tetragonal Fe3Co [P4/mmm]; r²SCAN+rVV10; formation energy from the elements: -0.1 eV/atom
cubic Ba3Rh4Sn4 [I-43m], neutral point defect V_Sn, Sn-rich; r²SCAN; defect formation enthalpy ΔHf: 2.4 eV
stannite Ag2ZnSnS4; r²SCAN; formation energy from the elements: -0.5 eV/atom
tetragonal Ta4NiAl [P4/mcc]; r²SCAN; net spin moment: 0.0 Bohr magnetons per atom
tetragonal Pd4Se [P-421c], (112) facet; r²SCAN (remark: on the Pd side of (112), next to Pd); Ea(H2O* dissociation, r2SCAN): 0.98 eV; r2SCAN H2O(g) dissociative chemisorption barrier: 0.50 eV; DFT-r2SCAN energy of side-by-side H2O dissociation products: -0.10 eV; transition-state energy ETS for dissociative adsorption of H2O (r²SCAN): 0.498 eV
hexagonal ordered W0.75Mo0.25Se2 [P-6m2], start: r²SCAN, carriers: holes; G0W0 from r²SCAN, with spin-orbit coupling where it matters, at 300 K; m*_DOS (holes, G0W0): 1.04 m_e
monoclinic Li6Ba2Mg [C2/m]; r²SCAN; mean atomic volume: 31 Å^3/atom
Sr2AuSb [Fm-3m]; HSE06 with spin-orbit coupling where it matters, averaged at 300 K, over all directions; direction-averaged hole mass from HSE06: 0.16 m_e
cubic La2Pd2O7 [Fd-3m]; r²SCAN; density: 6.90 g/cm^3; decomposition energy (negative if stable): -33 meV/atom; E_coh per atom: 5.29 eV/atom
orthorhombic Al2SiO5 [Cmcm]; r²SCAN; density: 3.66 g/cm^3; decomposition energy (negative if stable): 111 meV/atom; E_coh per atom: 6.35 eV/atom; vs measured: Al2SiO5 (andalusite, Pnnm): density = 3.2 g/cm³ (293 K)
tetragonal Zr5BN4 [I4/m], dilute Sn impurity; r²SCAN; Sn solution energy E_sol: 5.13 eV; enthalpy of dissolution per Sn atom at saturation: 6.30 eV; lattice volume change per dissolved tin atom: 2.1 Å^3
Cd4Te3Se [Pmm2], (122) surface; r²SCAN; surface formation energy: 0.3 J/m²
orthorhombic ZrTe5 [Cmcm]; r²SCAN+D4; formation energy from the elements: -0.6 eV/atom
LiNi2O4 [Imma], (110) surface; r²SCAN+U+rVV10 (remark: may be polar); surface formation energy: 1.4 J/m²
trigonal Hf2(CN2)N2 [P-3m1]; r²SCAN+rVV10; G: 26 GPa; Young's modulus (Y): 75 GPa
monoclinic PbAl2Ge2O8 [P21/c]; r²SCAN+rVV10; bulk elastic modulus: 43 GPa
orthorhombic Cu8Cd3ZrSn4Te8Se8 [Imm2]; r²SCAN+rVV10; formation energy from the elements: -0.3 eV/atom
Li2CuGe2 [R-3m], (10-11) surface; r²SCAN; vacuum work function: 2.9 eV
tetragonal Cd4Te2SeS [I-42m], point defect Li_i; a hydrogen-like model (on r²SCAN+rVV10's band mass) (remark: a hydrogen-like estimate); donor depth below Ec: 0.01 eV; depth ΔE of the deepest defect level from the closer of Ec and Ev: 0.01 eV
orthorhombic NbPdB [Cmcm]; r²SCAN; density: 9.31 g/cm^3; decomposition energy (negative if stable): -1 meV/atom; E_coh per atom: 6.21 eV/atom; total density of states (TDOS) at EF: 0.45 per eV per atom
orthorhombic HfSn7O16 [Immm]; r²SCANh; net spin moment: 0.0 Bohr magnetons per atom
tetragonal Mg8Sn7GeAs16 [I-4]; HSEsol; mean atomic volume: 27 Å^3/atom
tetragonal SrMg4In8 [I4/mmm]; r²SCAN; mean atomic volume: 25 Å^3/atom
triclinic Ba24RhMo7O48 [P-1]; r²SCAN; mean atomic volume: 16 Å^3/atom
tetragonal Ca2Zr2O5Cl2 [I4/mmm]; r²SCAN+rVV10; net spin moment: 0.0 Bohr magnetons per atom
monoclinic Cu2CdIn2Se5 [Cm]; HSE06; computed smallest valence-to-conduction band separation at the same k-point: 0.57 eV; bandgap calculated with spin–orbit coupling (SOC): 0.54 eV
hexagonal LuFe6Sn6 [P6/mmm]; PBEsol; formation energy from the elements: -0.1 eV/atom
monoclinic Sn3GeO5 [P21], point defect Co_Ge; the study of a defect (r²SCAN, against HSE06's band edges); mid-gap defect formation energy in the most favourable chemical-potential limit: 0.90 eV
tetragonal Cs2Ag2TiS4 [P42/mcm]; r²SCAN; bulk elastic modulus: 26 GPa
orthorhombic Sm3Cu4Ge4 [Immm]; r²SCAN; elongation of the equilibrium morphology: 1.03; flatness of the Wulff polyhedron: 1.135; Wulff area ratio A_{hkl}/A_total for the dominant form: 35 %; Wulff-averaged surface energy: 1.30 J/m²; formation energy at a particle size of 5 nm: -0.497 eV/atom; Wadell sphericity of the Wulff polyhedron: 0.95
rhombohedral Bi3ScS6 [R-3], (10-10) facet; r²SCAN+rVV10; surface formation energy: 0.5 J/m²
triclinic Cu16InGa15Te16S16 [P1]; r²SCANh; mean atomic volume: 23 Å^3/atom